First-principles data

* ordered ZrSe0.5Te0.75S0.75 [Cm]: vdW-DF-cx (remark: doubtful: it includes the strain energy of another functional's geometry) ΔE_mix vs. Pm Zr2SeTe3 and Pm Zr2SeS3 17.55 meV atom⁻¹